With hybrid DFT (HSE06), we obtain for a (110) surface slab of Au$_{4}$Si (≈8 Å thick, Au → Cu substitution at the outermost Au sites) a computed band gap E$_{g}$ of 0.29 eV.
With DFT-PBEsol, we obtain for LaRhGa (space group P-62m) a lowest ω$_{opt}$(Γ) (< 0 if imaginary) of 70.94 cm-1.
Calculations on SnAg$_{4}$La$_{5}$ (101) (space group P4/mmm, no. 123) (thickness t = 14.6 Å) with HISS yield an average DOS within approximately ±0.2 eV of the Fermi level of 0.672 states/eV per atom.
With MS0, we obtain for neutral Si$_{\mathrm{Pd}}$ (site 1 of 3) in Pd$_{4}$MgSr$_{2}$Si$_{3}$ (space group P-4m2, no. 115) (40-atom supercell, referenced to the pure elements) (remark: doubtful: it includes the strain energy of another functional's geometry) a ΔE$_{f}$ of 1.15 eV.
Calculations on Co$_{4}$ZrHf$_{5}$Sc$_{4}$ (space group P1, no. 1) with r2SCAN+rVV10 (remark: doubtful: it includes the strain energy of another functional's geometry) yield a mixing energy relative to Sc$_{2}$Zr$_{3}$Co$_{2}$ and Sc$_{2}$Hf$_{3}$Co$_{2}$ in the C2/m structure of 1.284 meV per atom.
Calculations on MnBa$_{2}$O$_{4}$ (001) (space group I4/mmm, no. 139) (thickness t = 13.1 Å) with hybrid DFT (HSE06) (remark: not the ground state) yield an ionization potential (IP) of 3.80 eV.
Calculations on Cu$_{2}$Pt$_{3}$Mo (101) (space group P4/mmm, no. 123) (thickness t = 10.7 Å) with OFR2 yield a computed band gap E$_{g}$ of 0.00 eV.
With rMS-RPBEl, we obtain for PtNp (010) (space group Cmcm, no. 63) (thickness t = 10.3 Å) a work function Φ of 2.78 eV.
With DFT (r2SCAN), we obtain for a neutral Cu vacancy (next to 3 Ga and 6 La) in LaCuGa (space group P31m) (27-atom cell) a mean outward relaxation of the nearest neighbours around the defect of -0.007 angstrom and a maximum host-atom displacement of 0.149 angstrom.
With N12, we obtain for Pt$_{\mathrm{Ru}}$ in filled skutterudite Ru$_{4}$LaAs$_{12}$ (space group Im-3, no. 204) (substitution level 1/8) an average DOS within approximately ±0.4 eV of the Fermi level of 0.204 states/eV per atom.
With HISS, we obtain for TlFr$_{4}$F$_{5}$ (space group I4, no. 79) a computed maximum bandgap in the neighbourhood of the Fermi energy of 6.129 eV and a computed energy separation between the highest filled and lowest empty states of 6.129 eV.
With DFT-PBEsol, we obtain for a neutral F vacancy (3-fold site) in RbIO2F2 (space group Pca21) (24-atom cell, from the pure elements) a ΔE$_{f}$ of 3.57 eV.
Calculations on the (110) surface of SrPbSe2 (space group P4/mmm) (18.4 Å film) with hybrid DFT (HSE06) yield an average nearest-neighbour interatomic distance of 3.002 angstrom, a slab thickness between the outermost nuclei of 15.62 angstrom and a separation of the closest pair of atoms of 2.877 angstrom.
Calculations on a (11-20) surface slab of Gd$_{2}$O$_{3}$ (≈7 Å thick, Gd → La substitution at the outermost Gd sites) with HISS yield a maximum spin magnetic moment on a single atom of 6.918 Bohr magnetons.
With HSEsol, we obtain for In$_{5}$Ti$_{2}$Zr (100) (space group I4/mmm, no. 139) (thickness t = 10.6 Å) an average DOS within approximately ±0.2 eV of the Fermi level of 0.569 states/eV per atom.
Calculations on CoHfAs (space group Pnma, no. 62) with HISS yield an average DOS within approximately ±0.4 eV of the Fermi level of 0.179 states/eV per atom.
With DFT (r2SCAN), we obtain for Bi$_{\mathrm{Si}}$ in Mg$_{2}$GeSiN$_{4}$ (space group Pmn2$_{1}$, no. 31) (substitution level 1/4) a net spin magnetic moment per cell of 1 Bohr magnetons and a maximum spin magnetic moment on a single atom of 0.251 Bohr magnetons.
With hybrid DFT (HSE06), we obtain for AlZn$_{3}$Ag$_{3}$ (space group P6$_{3}$/m, no. 176) an average DOS within approximately ±0.4 eV of the Fermi level of 0.199 states/eV per atom.
Calculations on Ge$_{\mathrm{Si}}$ (site 4 of 4) in NiPdHf$_{2}$Si$_{4}$ (space group Pm, no. 6) (substitution level 1/16) with vdW-DF-C09 yield an average DOS within approximately ±0.4 eV of the Fermi level of 0.479 states/eV per atom.
Calculations on neutral Ir$_{\mathrm{Al}}$ (5-fold site) in Al$_{3}$Ir$_{2}$La (space group Cmcm, no. 63) (24 atoms per supercell) with DFT (r2SCAN) yield a mean outward relaxation of the nearest neighbours around the defect of -0.009 angstrom and a maximum host-atom displacement of 0.160 angstrom.
Calculations on BaThSb2 (space group R-3m) with hybrid DFT (HSE06) yield a computed minimum direct energy gap of 0.854 eV.
Calculations on Te$_{\mathrm{Cu}}$ in infinite-layer CuCaO$_{2}$ (substitution level 1/8) with hybrid DFT (HSE06) yield an average DOS within approximately ±0.4 eV of the Fermi level of 0.103 states/eV per atom.
Calculations on RuLiO$_{3}$ (space group Pnma, no. 62) with r2SCAN+D3(BJ)-ATM yield an average DOS within approximately ±0.4 eV of the Fermi level of 0.637 states/eV per atom.
Calculations on Zn$_{2}$Cd$_{2}$MgSe$_{5}$ (space group R3m, no. 160) with DFT-PBEsol (remark: without LO-TO splitting) yield a maximum zone-center phonon frequency (no LO-TO splitting) of 308 cm-1.